Calculated properties

With HSE06, we obtain for the As_F defect in alpha-calcium fluoride (remark: a lower state may be missing; a charge may not be stable; an unsure finite-size correction; the carriers may be the host's own; the host's gap may be too narrow) a transition level (4+/6+) above Ev of 0.19 eV and a transition level (4+/6+) below Ec of 9.25 eV.
Calculations on the gas-phase reaction SiBr3N(CH3)2 → SiBr2N(CH3)2 + Br with a collision-limit estimate on PBE0-D3(BJ) with Lindemann falloff (remark: not checked against measurements) yield a lg(k_upper / s⁻¹) at 300 °C, 100 Pa of N2 of -16.1.
With HSE06-D3(BJ)//r2SCAN+rVV10, we obtain for the reaction Mo(MeCp)(CO)2(NO) → Mo(MeCp)(CO)(NO)* + CO (Mo(MeCp)(CO)2(NO) = dicarbonyl(methylcyclopentadienyl)(nitrosyl)molybdenum) at a full inhibitor layer of aniline (bound by aniline + OH* → C6H6N* + H2O; 4.5 per nm²), less one molecule per cell, on non-crystalline Al2O3 with 7.2 surface OH groups per square nanometer (cell footprint 1.11 nm²) (remark: not checked against measurements; one patch of a glass that a learned potential made; the slab has a lower form) an overall reaction energy, separated reactants to separated products of 1.84 eV.
Calculations on the reaction O-H* + HfCp(OMe)3 → O-Hf(C5H5)(OMe)2* + MeOH (HfCp(OMe)3 = (cyclopentadienyl)trimethoxohafnium) at a full inhibitor layer of bis(dimethylamino)dimethylsilane (bound by SiMe2(NMe2)2 + H* → SiC4H12N* + C2H7N; 2.1 per nm²) on non-crystalline SiO2 with 4.1 surface OH groups per square nanometer (cell footprint 1.45 nm²) with rev-vdW-DF2//r2SCAN+rVV10 (remark: not checked against measurements; one patch of a glass that a learned potential made; the slab has a lower form) yield an ETS relative to the separated reactants of 0.17 eV, a barrier height measured from the adsorbed state of 0.78 eV, a transition-state destabilization by the inhibitor (positive if raised), inhibited minus uninhibited surface at their respective best sites of 1.17 eV, an energy change of reaction from isolated reactants to adsorbed products of -0.30 eV and an overall reaction energy, separated reactants to separated products of 0.05 eV.
With r2SCAN+rVV10, we obtain for a free-standing HfO2 slab (parent phase: polar orthorhombic Pca21, orientation: (110), cation layers: 8) (bulk P along [001], NH3 surface density of 1 per 36 Å² on each of the two faces) (remark: not checked against measurements) a percentage change from bulk in the separation of cation layers 1 and 2 (labelled from the surface inwards, mean of upper and lower faces) of -8.1 %, a percentage change from bulk in the separation of cation layers 2 and 3 (labelled from the surface inwards, mean of upper and lower faces) of 3.5 %, a percentage change from bulk in the separation of cation layers 3 and 4 (labelled from the surface inwards, mean of upper and lower faces) of -2.2 % and a percentage change from bulk in the separation of cation layers 4 and 5 (labelled from the surface inwards, mean of upper and lower faces) of 1.1 %.
With PBEsol + dilute-defect thermodynamics, we obtain for hafnium disilicide (Cmcm, orthorhombic) (0.2 atomic percent excess hafnium) (remark: the same calculation in r2SCAN missed its lab check on diffusion in compounds) an effective activation energy for Si vacancy-mediated diffusion along the a axis at 300 °C (formation + migration) of 1.30 eV, an Arrhenius activation energy of Da for the Hf antisite-vacancy pair at 300 °C, including defect formation and migration of 2.15 eV and a total effective diffusion barrier (formation + migration) for Si_i along [100] at 300 °C of 5.13 eV.
With RPBE + harmonic transition-state theory on rescaled r2SCAN geometries and vibrations, we obtain for N_i diffusion in aluminum (Fm-3m, cubic) (remark: the same calculation in r2SCAN missed its lab check on diffusivities) a log10 of the diffusion coefficient in m²/s at 100 °C of -18.4, a log10 of the diffusion coefficient in m²/s at 400 °C of -12.8, a log10 of the diffusion coefficient in m²/s at 800 °C of -10.2, an effective activation energy of diffusivity, −kB d(ln D)/d(1/T), at 400 °C of 0.93 eV and a log₁₀[D₀/(m² s⁻¹)] at 400 °C of -5.8.
With RPBE//rev-vdW-DF2, we obtain for Ir(CH2CHCH2)2* → Ir(CH2CHCH2)(CH2CHCH)* + H* on Ir(211) an Ea from the adsorbed reactant of 0.47 eV.
Calculations on the reaction Zn (adatom) + Al (top layer) → Zn (top layer) + Al (adatom) (an adatom's exchange into the top layer) on bare AlAs(110) (cell cross-section 1.36 nm² parallel to the surface) with transition-state theory on rev-vdW-DF2//r2SCAN+rVV10 (remark: not checked against measurements) yield a log10(k/s⁻¹) at 400 °C of 1.3, a log10(k/s⁻¹) at 550 °C of 3.4 and a log10(k/s⁻¹) at 700 °C of 4.8.
Calculations on an ordered monolayer of the thiol C7H8S (R-SH → RS* + ½ H2, R = benzyl) on bare Ru(0001) substrate with rev-vdW-DF2 (remark: this kind of calculation missed its lab check) yield a packing density with the lowest energy per molecule among 3.17, 3.97 and 4.54 of 3.17 molecules/nm².
Calculations on the aqueous reaction H2O + H16OSi10 (SMILES O[Si]12[SiH2][SiH]3[SiH2][SiH]([SiH2][SiH]([SiH2]3)[SiH2]1)[SiH2]2) → H18O2Si10 (SMILES O[Si]1(O)[SiH2][SiH]2[SiH2][SiH]([SiH3])[SiH2][SiH]([SiH2]2)[SiH2]1) (undissociated molecules at 1 mol/L in pure water, no explicit solvent) with PBE0-D3(BJ)/SMD//B3LYP-D4 (remark: checked against only a few measurements) yield a change in Gibbs energy on reaction at 25 °C of -37.1 kJ/mol.
With transition-state theory on rev-vdW-DF2//r2SCAN+rVV10, we obtain for bis(tert-butylimido)bis(dimethylamido)molybdenum adsorbed on a full inhibitor layer of (dimethylamino)trimethylsilane (bound by SiMe3(NMe2) → SiC5H14N* + ½ H2; 2.0 per nm²), less one molecule per cell, on bare W(110) (1.48 nm² cell, gas at 10 Pa) (remark: not checked against measurements; the inhibitors move aside, over an unknown barrier; with estimated vibrations) a log10 of the equilibrium site occupancy (fraction of sites) by the intact molecule at 250 °C, neglecting reactions of 0.0.
With ωB97M-V//r2SCAN+rVV10, we obtain for the reaction O-InMe2* + H2O → O-InMe(OH)* + CH4 (co-reactant's ligand exchange; following O-H* + InMe3 → O-InMe2* + CH4; the grafted In is bonded to one O and one OH of the surface) on hydroxylated rutile SnO2(110) with 4.7 on-top OH and 4.7 bridging OH per square nanometre (cell cross-section 1.29 nm² parallel to the surface) (remark: not checked against measurements; sensitive to the slab's thickness) a binding energy before reaction (negative if bound) of -0.69 eV, a reaction energy ΔE, separated reactants → separated products of -0.92 eV, an energy of reaction from isolated reactants to adsorbed products, before any product desorbs of -1.09 eV and an energy of desorption of the gaseous product of 0.16 eV.
Calculations on the reaction of HF with Si(OSiH3)F2–OSiH3 (model compound for SiO2) that cleaves the Si–O linkage in aqueous solution (1 further explicit water, etchant at 1 mol/L, associative path) with PBE0-D3(BJ)/SMD//B3LYP-D4 (remark: this method missed its lab check) yield a free energy of activation ΔG_act (25 °C, max. rise from reactants or any prior minimum) of 54.7 kJ/mol and a base-10 logarithm of the per-bond Eyring rate in s⁻¹ at 25 °C and an etchant concentration of 1 mol L⁻¹ of 3.2.
Calculations on the etch step (*Si)GeH2Cl + HF(g) → *SiH + GeH2ClF(g) (HF breaking the last Ge-Si back bond) on H-terminated Si(111) (one H per surface Si atom) (computational cell spanning 1.15 nm² in the surface plane) with r2SCAN+rVV10 (remark: its k-points omit Γ, so the gap may be too wide) yield a highest occupied level of the slab relative to the vacuum level before reaction of -5.34 eV, a lowest unoccupied orbital energy of the initial slab on the absolute vacuum scale of -3.91 eV and a highest occupied energy level of the slab relative to vacuum after the reaction step and removal of any gaseous product of -5.05 eV.
Calculations on a Zn atom (bonded to 4 O at 1.92 to 2.07 Å) (the highest in coupling of 3 such) in amorphous InGaZnO_x (In/Ga/Zn molar ratio 2/1/3) (defect-free quenched configuration #2) with HSE06 on r2SCAN geometries (remark: such values missed their lab check; a learned potential made the glass) yield a C_Q (e²qQ/h) of ⁶⁷Zn of 24.5 MHz.
Calculations on the gas-phase dissociation AlCl(OMe)⁺ → AlCl⁺ + OCH3 with ωB97M-V//ωB97X-D3(BJ) (remark: not checked against measurements) yield an energy of dissociation at 0 K of 4.65 eV.
With rev-vdW-DF2, we obtain for Mo(CH3)Br3 on Mo(110) (remark: this method missed its lab check; some starts fell apart, so it may be short-lived) a formation energy relative to Mo(s), HBr(g), CH4(g) and H2(g) of -5.02 eV.
With transition-state theory on rev-vdW-DF2//r2SCAN+rVV10, we obtain for the reaction C2H3O2* + H2 → AcOH + H* at a full inhibitor layer of acetic acid (bound by AcOH + OH* → C2H3O2* + H2O; 5.6 per nm²) on Cu2O(100) with a bridging OH density of 5.6 nm⁻², as a model of the native oxide on Cu (10 Pa gas pressure, 1.43 nm² cell) (remark: r2SCAN+rVV10 missed its lab check on layers' densities and losses; a lower path may exist; the reference surface relaxed to a lower form) a lg(r_net / s⁻¹) per site, competing pathways excluded, T = 150 °C of -7.9, a lg(r_net / s⁻¹) per site, competing pathways excluded, T = 250 °C of -5.9, a lg(r_net / s⁻¹) per site, competing pathways excluded, T = 350 °C of -4.6 and a lg(r_net / s⁻¹) per site, competing pathways excluded, T = 450 °C of -3.6.
Calculations on adsorbed CH2CH on Ni/Si-terminated NiSi(111) with rev-vdW-DF2 yield a d_min(C–Si), adsorbate C to surface Si of 1.93 Å, a d(C–H) in the adsorbate of 1.10 Å and a C–C bond distance in the adsorbate of 1.55 Å.
With optB88-vdW on rev-vdW-DF2 geometries, we obtain for an ordered monolayer of the phosphonic acid C6H7O3P (R-PO(OH)2 → RPO3* + H2, R = phenyl) on bare TiN(100) (3.2 molecules per nm², 2 per cell) (remark: this kind of calculation missed its lab check; such changes were mostly too negative; noisy by about 0.05 eV) a work function difference (coated minus uncoated) of 0.61 eV.
Calculations on Si–O bond cleavage in Si(OH)3-OSiH3 (SiO2 cluster model) by HF with H3PO4 in aqueous solution (1 M pre-complexed etchant, +3 explicit H2O, associative route) with ωB97M-V/SMD//B3LYP-D4 (remark: this method missed its lab check; the change with temperature is unreliable) yield a free energy of activation ΔG_act (80 °C, max. rise from reactants or any prior minimum) of 64.3 kJ/mol, a log10 of the reaction rate per bond in 1/s from the Eyring equation at 80 °C with the preassociated etchant complex at 1 M of 3.4, a free energy of activation ΔG_act (160 °C, max. rise from reactants or any prior minimum) of 82.2 kJ/mol and a log10 of the reaction rate per bond in 1/s from the Eyring equation at 160 °C with the preassociated etchant complex at 1 M of 3.0.
Calculations on gaseous Cl2O (name: dichlorine monoxide) with CCSD(T)//ωB97X-D3(BJ) yield an IE_ad of 10.86 eV.
With r2SCAN+rVV10, we obtain for a 4-layer stack of BN in Ab Bc Ca Ab stacking (planes listed from the bottom, A/B/C for anions, vertical displacement field given as D/ε0, positive values point upward, coordinates frozen, lower vacuum potential subtracted from upper, not counting the external field's own drop) (remark: not checked against measurements) a ΔV at D/ε0 = -2 V/nm of -1280.4 mV, a ΔV at D/ε0 = -1 V/nm of -459.2 mV, a ΔV at D/ε0 = -0.4 V/nm of 33.7 mV, a ΔV at D/ε0 = 0 V/nm of 362.4 mV, a ΔV at D/ε0 = 0.4 V/nm of 691.3 mV and a ΔV at D/ε0 = 1 V/nm of 1184.7 mV.
With rev-vdW-DF2, we obtain for CH3 adsorbed on Sc/Si-terminated ScSi(010) (axes c < a < b) (remark: the program warned about an electronic state) an adsorption-induced change in zero-point energy of 0.1 eV, a Bader net charge Q_ads of -0.67 e, a Δφ on adsorption at 1.16 nm² per adsorbate of 0.14 eV and an upper end of the adsorbate's harmonic vibrational spectrum of 2946 1/cm.
With scalar-relativistic Hartree-Fock, we obtain for the Kr + Ru system (two neutral atoms in free space) (most stable electronic state found, E = 0 for the dissociated atoms) (remark: not checked against measurements; the basis may hold a barely bound electron too tightly) an energy relative to the separated atoms at R = 0.35 Å of 6533.9 eV.
Calculations on wurtzite AlN alloyed with Ca at 4.17% of the metal sites and O at 4.17% of the non-metal sites (σ = 0, single SQS configuration, Al46Ca2N46O2) with r2SCAN+rVV10 (remark: this method missed its lab check) yield an ε∞,⊥ of 4.20 and an electronic contribution-only relative permittivity ε∞,33, 3 ∥ c of 4.39.
With rev-vdW-DF2, we obtain for the bond-breaking step that turns adsorbed AlCl4 into adsorbed AlCl3 plus chlorine adatom on Al/Ni-terminated NiAl(110) (remark: this method puts whole depositions too far uphill) a reaction energy relative to isolated adsorbed species, without coadsorbate interactions of -0.41 eV.
Calculations on Mg on Hf's site next to interstitial H in HfZrO4 (Pc) (polar orthorhombic phase, Hf and Zr in alternate (001) planes, charge -1, atom: O with 1 H at 0.97 Å, 1 Mg at 2.13 Å, 1 Hf at 2.24 Å and 1 Zr at 2.31 Å, 1.0 Å from the defect) with r2SCAN ΔSCF (remark: such values missed their lab check) yield an O 1s BE shift referenced to the same crystallographic site in the pristine host of 1.73 eV, an O 1s core-level binding energy shift relative to the average over O sites in the perfect crystal of 1.51 eV, an initial-state term of ΔEB(O 1s) (defective minus perfect crystal, same site) of 0.96 eV and a final-state term of the O 1s CLS (referenced to the equivalent site in the defect-free bulk) of 0.77 eV.
Calculations on an extra Ru atom in hydrogenated amorphous silicon nitride (SiN:H) with 20% H (mean over cells' lowest sites) with DD-PBE0 on r2SCAN geometries (remark: not checked against measurements; the glass is a bond-switching model; charge or spin leaves the guest in some cells; the guest binds to a flaw of the glass in some cells; this method may prefer other sites) yield a triple donor level (2+/3+) above Ev of 0.55 eV.
Calculations on the Mg_Sc defect in scandium trialuminide (Pm-3m, cubic) with r2SCAN yield a ΔV_rel, 216-site supercell of 1.3 Å3, a distance from the point-defect atom to the closest aluminum atom of 2.88 Å and a net atomic charge of the Mg defect atom from Bader analysis of 1.59 e.
Calculations on a Zn atom (neighbours O at 1.81, 1.86 and 2.03 Å; nearest metal In at 3.13 Å; 2.93 Å from the defect) at an O vacancy (charge +2; the missing O was bonded to 2 In, 1 Ga and 1 Zn; nearest metals Ga at 2.1 Å, In at 2.2 Å, In at 2.7 Å, Zn at 2.9 Å and Ga at 3.1 Å) in low-density a-InGaZnO4 model with ρ = 4.75 g·cm⁻³ with HSE06 ΔSCF on r2SCAN geometries (remark: not checked against measurements; a learned potential made the glass; includes a lasting rearrangement of the glass; without the cell's charged background, about 0.2 eV higher per unit of positive charge) yield a ΔBE(Zn 2p) relative to the Zn mean in the defect-free film of 0.87 eV.